Simulation summary

compound; symmetry; theory; calculated band gap [eV]
YCo2P2; I4/mmm; r2SCAN meta-GGA; 0.0
tetragonal SnPd5Ti; P4/mmm; r2SCAN meta-GGA; 0.0